Simulation summary

Within DFT (LDA), ScAlO3 (space group #12) (+1.5% (001) biaxial strain) is found to have an a-axis length of 11.02 Å, a unit cell dimension b of 3.008 Å, a lattice constant c of 6.462 Å, a theoretical density of 3.872 g/cm³, a mean distance to the closest neighbouring atom of 1.908 Å and a d_min(O–first shell) of 1.797 Å. When unstrained ScAlO3 (perovskite, Pnma) is measured, the density is 4.28 g/cm³.